Simulation summary

crystal; space group; functional; result
tetragonal Ir3Si; I4/mcm; r2SCAN; "interband ε2 (0.5 eV) 66; interband ε2 (0.75 eV) 47; interband ε2 (1 eV) 34; interband ε2 (1.25 eV) 27; interband ε2 (1.5 eV) 24; interband ε2 (2 eV) 35"
tetragonal ZrPd4Au3; I4/mmm; r2SCAN; "interband ε2 (0.5 eV) 66; interband ε2 (0.75 eV) 47; interband ε2 (1 eV) 29; interband ε2 (1.25 eV) 29; interband ε2 (1.5 eV) 29; interband ε2 (2 eV) 32"
TiCuSn; P63/mmc; r2SCAN; "interband ε2 (3 eV) 16; interband ε2 (5 eV) 14"
cubic SrPtAl; P2_13; r2SCAN; "interband ε2 (3 eV) 8.3; interband ε2 (5 eV) 3.9"
rhombohedral Sc2NiCu3; R-3m; r2SCAN; "interband ε2 (3 eV) 12; interband ε2 (5 eV) 7.2"
BaMgAl2Sn; Imm2; r2SCAN; "interband ε2 (3 eV) 18; interband ε2 (5 eV) 4.4"
monoclinic Zr2Se3; C2/m; r2SCAN; "interband ε2 (3 eV) 4.2; interband ε2 (5 eV) 8.6"
Sc6Ru2Al; Immm; r2SCAN; "interband ε2 (3 eV) 13; interband ε2 (5 eV) 7.5"
rhombohedral LaMgPtAu; R3m; r2SCAN; "interband ε2 (3 eV) 16; interband ε2 (5 eV) 5.7"
cubic CaYIr; F-43m; r2SCAN; "interband ε2 (3 eV) 11; interband ε2 (5 eV) 9.8"
BaLa2In3; P4/mmm; r2SCAN; "interband ε2 (3 eV) 7.3; interband ε2 (5 eV) 5.6"
orthorhombic LaYRh6B4; Pmmm; r2SCAN; "interband ε2 (3 eV) 14; interband ε2 (5 eV) 9.0"
monoclinic Ni3Ir2B2; C2/m; r2SCAN; "interband ε2 (0.5 eV) 80; interband ε2 (0.75 eV) 73; interband ε2 (1 eV) 53; interband ε2 (1.25 eV) 38; interband ε2 (1.5 eV) 28; interband ε2 (2 eV) 18"
tetragonal Ti3GaC; P4/mbm; r2SCAN; "interband ε2 (3 eV) 17; interband ε2 (5 eV) 12"
rhombohedral LaScSb2; R-3m; r2SCAN+rVV10; "interband ε2 (3 eV) 13; interband ε2 (5 eV) 8.9"
CaMoB3; P21/m; r2SCAN; "interband ε2 (3 eV) 9.9; interband ε2 (5 eV) 7.9"
tetragonal ScNi2Si2; I4/mmm; r2SCAN; "interband ε2 (0.5 eV) 56; interband ε2 (0.75 eV) 45; interband ε2 (1 eV) 24; interband ε2 (1.25 eV) 17; interband ε2 (1.5 eV) 14; interband ε2 (2 eV) 9.6"
monoclinic Pd2PtAg6; C2/m; r2SCAN; "interband ε2 (0.5 eV) 87; interband ε2 (0.75 eV) 34; interband ε2 (1 eV) 19; interband ε2 (1.25 eV) 16; interband ε2 (1.5 eV) 16; interband ε2 (2 eV) 15"
rhombohedral Ni; R-3m; r2SCAN; "interband ε2 (0.5 eV) 73; interband ε2 (0.75 eV) 47; interband ε2 (1 eV) 37; interband ε2 (1.25 eV) 35; interband ε2 (1.5 eV) 35; interband ε2 (2 eV) 21"
rhombohedral RhIr4; R-3m; r2SCAN; "interband ε2 (0.5 eV) 87; interband ε2 (0.75 eV) 65; interband ε2 (1 eV) 48; interband ε2 (1.25 eV) 37; interband ε2 (1.5 eV) 37; interband ε2 (2 eV) 36"
tetragonal Cu2TiSn; P4/mmm; r2SCAN; "interband ε2 (3 eV) 19; interband ε2 (5 eV) 9.9"
Ni2B; I4/mcm; r2SCAN; "interband ε2 (3 eV) 12; interband ε2 (5 eV) 7.7"
orthorhombic ErSi; Cmcm; r2SCAN; "interband ε2 (3 eV) 15; interband ε2 (5 eV) 9.7"
tetragonal Ag2Sn; I4/mmm; r2SCAN; "interband ε2 (0.5 eV) 52; interband ε2 (0.75 eV) 36; interband ε2 (1 eV) 20; interband ε2 (1.25 eV) 16; interband ε2 (1.5 eV) 14; interband ε2 (2 eV) 17"